Q: What does r²SCAN+rVV10 with HSE06 band edges give for R-3m BaNiF6(10-10) on Ia-3 Sc2O3(100)?
A: The valence offset (film less substrate) is -1.36 eV and the conduction offset (film less substrate) is -3.06 eV.

Task: estimate the r²SCAN+rVV10 with HSE06 band edges result for cubic CdTe(110) covered by chalcopyrite ZnSnSb₂(110) (remark: not checked against measurements).
Answer: valence offset (film less substrate) 0.76 eV and conduction offset (film less substrate) -0.17 eV

Q: What does r²SCAN+rVV10 with HSE06 band edges give for monoclinic Zn₃Mo₂O₉(101) covered by rhombohedral Al₂O₃(011̄2)?
A: The valence offset (film less substrate) is -0.44 eV and the conduction offset (film less substrate) is 3.35 eV.

Q: What does r²SCAN+rVV10 with dielectric-dependent hybrid r²SCAN band edges give for cubic AlP(111)A covered by cubic GaP(111)B, fit 3 (remark: not checked against measurements)?
A: The valence offset (film less substrate) is 0.73 eV and the conduction offset (film less substrate) is 0.48 eV.
Experimentally, the interface of AlP with GaP (zincblende) has a valence band offset of 0.55 eV (GaP's edge is the higher).

Task: estimate the r²SCAN+rVV10 with HSE06 band edges result for P41212 SiO2(101) on R-3c Cr2O3(0001).
Answer: valence offset (film less substrate) -2.10 eV and conduction offset (film less substrate) 0.91 eV

Q: What does r²SCAN+rVV10 with HSE06 band edges give for tetragonal InGaSb₂(001) [zincblende (100)] covered by orthorhombic SrH₂(001)?
A: The valence offset (film less substrate) is -2.80 eV and the conduction offset (film less substrate) is 1.30 eV.

Q: What does r²SCAN+rVV10 with HSE06 band edges give for tetragonal HgCdTe₂(100) [zincblende (110)] covered by orthorhombic NdRhO₃(001) (remark: 4f levels left out)?
A: The valence offset (film less substrate) is -0.60 eV and the conduction offset (film less substrate) is 1.23 eV.

Task: estimate the r²SCAN+rVV10 with HSE06 band edges result for P-421m BaTe3(001) on P-4m2 InGaAs2(001) [zincblende (100)].
Answer: valence offset (film less substrate) 0.28 eV and conduction offset (film less substrate) 1.11 eV

Task: estimate the r²SCAN+rVV10 with HSE06 band edges result for F-43m CdTe(110) on P-43m Cu3TaS4(110).
Answer: valence offset (film less substrate) 0.47 eV and conduction offset (film less substrate) -1.09 eV

Task: estimate the r²SCAN+rVV10 with HSE06 band edges result for tetragonal ZnSnP₂(100) covered by tetragonal MgSiAs₂(001), fit 3 (remark: not checked against measurements).
Answer: valence offset (film less substrate) 0.03 eV and conduction offset (film less substrate) 0.07 eV

Task: estimate the r²SCAN+rVV10 with HSE06 band edges result for half-Heusler TmNiSb(100) covered by cubic BaO(100) (remark: 4f levels left out).
Answer: valence offset (film less substrate) -2.89 eV and conduction offset (film less substrate) -0.05 eV

Task: estimate the r²SCAN+rVV10 with HSE06 band edges result for rhombohedral CuRhO₂(011̄2) covered by TiO₂(100) (P4₂/mnm).
Answer: valence offset (film less substrate) -1.60 eV and conduction offset (film less substrate) -0.52 eV